(0 1 0) BiGe2SbTe5 surface (Cm), thickness t = 9.1 Å by GGA-PBEsol => mean distance to the nearest neighbour 2.800 Å, distance between the film's outermost nuclei 6.518 Å, shortest distance between two atoms 2.702 Å
HfZr3O8 (P-4m2) by PBEsol0 => calculated band gap 6.45 eV
Sc2AlInN4 (Pmm2), neutral In-on-Al antisite, under -1.6% of biaxial strain in the (001) plane (on the ordered crystal's own axes), 32-atom cell by GGA-PBEsol => mean outward shift of the defect site's first shell of neighbours 0.128 Å, largest shift of a host atom 0.151 Å
24R-silicon carbide (R3m), In substituting for Si (InSi) (site 7 of 8), In doping level: 12.5% by GGA-PBE (remark: doubtful) => net spin moment of the cell 0.210 μB, largest spin moment on one atom 0.104 μB
AlInN3Y (P3m1) by GGA-PBEsol => volume 11.7 Å³ per atom
CGeSi6Sn4 (Pm) by r²SCAN (remark: doubtful) => density of states within about 0.4 eV of the Fermi level 0.164 states/eV per atom
(1 1 0) CuNiZn2 surface (Pmmm), thickness t = 4.2 Å by GGA-PBEsol => calculated band gap 0.00 eV
Si3N4, (0001) film, about 7 Å thick, with Sb for the outermost N by GGA-PBE => electron affinity 3.72 eV